Computed values

Crystal, System, Theory, Result
[In(C3H3NS)(H2O)5]3+ cation in aqueous media, "octahedral, singlet, ligand bound by 1 ring N; ligand, in any protonation state: thiazole", ωB97M-V/SMD//B3LYP-D4 with no outer waters, Wiberg bond index between In and the ring N of the ligand 0.41; minimum indium–water Wiberg bond index 0.31; In–H₂O Wiberg bond order (highest value) 0.32
aqueous [In(C2H4N4)(OH)(H2O)4]²⁺, "octahedral, singlet, ligand bound by 1 ring N, protonated at ring N; ligand, in any protonation state: 3-amino-1,2,4-triazole", ωB97M-V/SMD//B3LYP-D4 with no outer waters, Wiberg bond index between In and the ring N of the ligand 0.41; In–OH Wiberg bond index 0.57; minimum indium–water Wiberg bond index 0.28; In–H₂O Wiberg bond order (highest value) 0.29
[In(C3H4N2)2(H2O)4]3+ cation in aqueous media, "octahedral, singlet, ligand bound by 2 ring N, protonated at ring N ×2; ligand, in any protonation state: pyrazole", ωB97M-V/SMD//B3LYP-D4 with no outer waters, Wiberg bond index between In and the ring N of the ligand 0.43; minimum indium–water Wiberg bond index 0.29; In–H₂O Wiberg bond order (highest value) 0.31